{"compound": "Al5P2As3", "space_group": "I-4m2", "system": "(100) surface, 5.9 Å film", "method": "DFT (PBEsol)", "mean nearest-neighbour distance [Å]": 2.392, "height difference between the highest and lowest nuclei in the film [Å]": 4.476, "shortest interatomic distance [Å]": 2.345}
{"compound": "güggenite (MgCu₂O₃)", "system": "(100) slab, d_slab = 4.1 Å", "method": "DFT (PBE)", "mean nearest-neighbour distance [Å]": 1.882, "height difference between the highest and lowest nuclei in the film [Å]": 2.309, "shortest interatomic distance [Å]": 1.831}
{"compound": "h-zirconium ruthenium phosphide", "system": "(101̄0) slab, d_slab = 5.6 Å", "method": "DFT (PBEsol)", "mean nearest-neighbour distance [Å]": 2.495, "height difference between the highest and lowest nuclei in the film [Å]": 4.322, "shortest interatomic distance [Å]": 2.407}
{"compound": "Fe₃Sn", "space_group": "P6₃/mmc", "system": "(0001) slab, d_slab = 6.4 Å", "method": "DFT (PBEsol)", "mean nearest-neighbour distance [Å]": 2.487, "height difference between the highest and lowest nuclei in the film [Å]": 4.830, "shortest interatomic distance [Å]": 2.390}
{"compound": "MnCdPI", "space_group": "P3m1", "system": "(11-20) surface, 7.8 Å film", "method": "DFT (PBE)", "remark": "doubtful: the cells may differ in a second way, such as a distortion that only some of them made, so their differences needn't come from the stated change", "mean nearest-neighbour distance [Å]": 2.473, "height difference between the highest and lowest nuclei in the film [Å]": 9.303, "shortest interatomic distance [Å]": 2.240}
{"compound": "AlSb (aluminium antimonide)", "system": "film with its surfaces parallel to the (110) planes, roughly 9 Å in thickness, outermost Sb sites occupied by P", "method": "DFT (PBEsol)", "mean nearest-neighbour distance [Å]": 2.449, "z_max − z_min of the atomic positions [Å]": 6.222, "substituent–host NN distance in the slab [Å]": 2.347}
{"compound": "D0a MoNi₃", "system": "(100) slab, d_slab = 4.2 Å", "method": "DFT (PBE)", "mean nearest-neighbour distance [Å]": 2.416, "height difference between the highest and lowest nuclei in the film [Å]": 2.250, "shortest interatomic distance [Å]": 2.392}
{"compound": "HfTaSe4", "space_group": "C2/m", "system": "sheet, 2 layers", "method": "PBE+D3(BJ)", "mean nearest-neighbour distance [Å]": 2.614, "z_max − z_min of the atomic positions [Å]": 9.391, "average interlayer spacing [Å]": 6.104}
{"compound": "GeSiAs₂O", "space_group": "Cc", "system": "(010) slab, d_slab = 9.5 Å", "method": "DFT (PBEsol)", "mean nearest-neighbour distance [Å]": 1.988, "height difference between the highest and lowest nuclei in the film [Å]": 6.151, "shortest interatomic distance [Å]": 1.651}
{"compound": "TiO₂ (titanium(IV) oxide)", "space_group": "Pnma", "system": "(001) slab, d_slab = 18.1 Å", "method": "DFT (PBE)", "mean nearest-neighbour distance [Å]": 1.852, "height difference between the highest and lowest nuclei in the film [Å]": 16.83, "shortest interatomic distance [Å]": 1.793}
{"compound": "hcp zinc metal", "space_group": "P6₃/mmc", "system": "(0001) slab, d_slab = 14.8 Å", "method": "DFT (PBE)", "mean nearest-neighbour distance [Å]": 2.656, "height difference between the highest and lowest nuclei in the film [Å]": 12.17, "shortest interatomic distance [Å]": 2.656}
{"compound": "PtNiSiGe", "space_group": "P2₁", "system": "(100) slab, d_slab = 10.8 Å", "method": "DFT-LDA", "mean nearest-neighbour distance [Å]": 2.322, "height difference between the highest and lowest nuclei in the film [Å]": 9.896, "shortest interatomic distance [Å]": 2.232}
{"compound": "ordered PtGe₀.₅Si₀.₅", "space_group": "Pmc2₁", "system": "(010) slab, d_slab = 6.0 Å", "method": "DFT (PBEsol)", "mean nearest-neighbour distance [Å]": 2.370, "height difference between the highest and lowest nuclei in the film [Å]": 4.453, "shortest interatomic distance [Å]": 2.315}
{"compound": "Ba₂YTaO₆ (barium yttrium tantalate)", "space_group": "Fm3̄m", "system": "(110) slab, d_slab = 6.0 Å", "method": "DFT (r2SCAN)", "mean nearest-neighbour distance [Å]": 2.111, "height difference between the highest and lowest nuclei in the film [Å]": 5.112, "shortest interatomic distance [Å]": 1.849}
{"compound": "SrCa₂F₆", "space_group": "I4/mmm", "system": "(100) slab, d_slab = 7.8 Å", "method": "DFT (PBEsol)", "mean nearest-neighbour distance [Å]": 2.307, "height difference between the highest and lowest nuclei in the film [Å]": 6.069, "shortest interatomic distance [Å]": 2.227}
{"compound": "GaN (gallium mononitride)", "system": "film with its surfaces parallel to the (101̄0) planes, roughly 8 Å in thickness, outermost Ga sites occupied by In", "method": "DFT (PBEsol)", "mean nearest-neighbour distance [Å]": 1.942, "z_max − z_min of the atomic positions [Å]": 6.742, "substituent–host NN distance in the slab [Å]": 2.055}
{"compound": "Co₂ZrSi₂", "space_group": "I4/mmm", "system": "(100) slab, d_slab = 5.6 Å", "method": "DFT (PBEsol)", "mean nearest-neighbour distance [Å]": 2.315, "height difference between the highest and lowest nuclei in the film [Å]": 3.962, "shortest interatomic distance [Å]": 2.162}
{"compound": "Si2CGe", "space_group": "R3m", "system": "(11-20) surface, 10.0 Å film", "method": "DFT (PBEsol)", "mean nearest-neighbour distance [Å]": 2.020, "height difference between the highest and lowest nuclei in the film [Å]": 10.21, "shortest interatomic distance [Å]": 1.834}
{"compound": "PtPdSi2", "space_group": "Pmn21", "system": "(100) surface, 10.6 Å film", "method": "DFT (PBEsol)", "mean nearest-neighbour distance [Å]": 2.393, "height difference between the highest and lowest nuclei in the film [Å]": 8.769, "shortest interatomic distance [Å]": 2.336}
{"compound": "ordered CdS₀.₆Te₀.₄", "space_group": "I4̄m2", "system": "(100) slab, d_slab = 4.4 Å", "method": "DFT (PBE)", "mean nearest-neighbour distance [Å]": 2.577, "height difference between the highest and lowest nuclei in the film [Å]": 3.600, "shortest interatomic distance [Å]": 2.478}
{"compound": "TlGaSeTe", "space_group": "P6₃mc", "system": "2D sheet, 2L", "method": "PBE+D3(BJ)", "mean nearest-neighbour distance [Å]": 2.656, "z_max − z_min of the atomic positions [Å]": 13.68, "average interlayer spacing [Å]": 8.371}
{"compound": "Cd5SSe4", "space_group": "R3m", "system": "(11-20) surface, 8.7 Å film", "method": "DFT (PBE)", "mean nearest-neighbour distance [Å]": 2.597, "height difference between the highest and lowest nuclei in the film [Å]": 7.042, "shortest interatomic distance [Å]": 2.499}
{"compound": "ordered W₀.₅Mo₀.₅", "system": "film with its surfaces parallel to the (100) planes, roughly 8 Å in thickness, outermost Mo sites occupied by Re", "method": "DFT (PBE)", "mean nearest-neighbour distance [Å]": 2.650, "z_max − z_min of the atomic positions [Å]": 6.046, "substituent–host NN distance in the slab [Å]": 2.618}
{"compound": "ordered W₀.₅Mo₀.₅S₂", "space_group": "Pmmn", "system": "2D sheet, 1 monolayer", "method": "r²SCAN+D3(BJ)", "mean nearest-neighbour distance [Å]": 2.402, "z_max − z_min of the atomic positions [Å]": 3.118, "a-axis length [Å]": 3.172, "b [Å]": 5.496}
{"compound": "delafossite copper indium oxide", "space_group": "R3̄m", "system": "(112̄0) slab, d_slab = 9.9 Å", "method": "DFT (PBEsol)", "mean nearest-neighbour distance [Å]": 1.894, "height difference between the highest and lowest nuclei in the film [Å]": 8.273, "shortest interatomic distance [Å]": 1.801}
{"compound": "CrPtTe2", "space_group": "P-3m1", "system": "(11-20) surface, 6.2 Å film", "method": "DFT (PBEsol)", "mean nearest-neighbour distance [Å]": 2.670, "height difference between the highest and lowest nuclei in the film [Å]": 4.254, "shortest interatomic distance [Å]": 2.650}
{"compound": "NiAg", "space_group": "P6̄m2", "system": "(112̄0) slab, d_slab = 4.0 Å", "method": "DFT (r2SCAN)", "mean nearest-neighbour distance [Å]": 2.481, "height difference between the highest and lowest nuclei in the film [Å]": 2.923, "shortest interatomic distance [Å]": 2.221}
{"compound": "Al3BP4", "space_group": "Cm", "system": "(010) surface, 9.3 Å film", "method": "DFT (PBE)", "mean nearest-neighbour distance [Å]": 2.163, "height difference between the highest and lowest nuclei in the film [Å]": 8.264, "shortest interatomic distance [Å]": 1.929}
{"compound": "SnPb₂Mg₃Se₆", "space_group": "C2/m", "system": "(010) slab, d_slab = 6.2 Å", "method": "DFT (r2SCAN)", "mean nearest-neighbour distance [Å]": 2.721, "height difference between the highest and lowest nuclei in the film [Å]": 4.335, "shortest interatomic distance [Å]": 2.592}
{"compound": "FeBiI", "space_group": "Pmn2₁", "system": "(100) slab, d_slab = 9.3 Å", "method": "DFT (PBEsol)", "mean nearest-neighbour distance [Å]": 2.541, "height difference between the highest and lowest nuclei in the film [Å]": 7.697, "shortest interatomic distance [Å]": 2.471}
{"compound": "NbCo₂Al", "space_group": "P4/mmm", "system": "(110) slab, d_slab = 7.8 Å", "method": "DFT (r2SCAN)", "mean nearest-neighbour distance [Å]": 2.479, "height difference between the highest and lowest nuclei in the film [Å]": 6.141, "shortest interatomic distance [Å]": 2.415}
{"compound": "ordered MoSi₀.₅Ge₀.₅", "system": "film with its surfaces parallel to the (100) planes, roughly 10 Å in thickness, outermost Mo sites occupied by V", "method": "DFT (PBE)", "mean nearest-neighbour distance [Å]": 2.504, "z_max − z_min of the atomic positions [Å]": 8.405, "substituent–host NN distance in the slab [Å]": 2.424}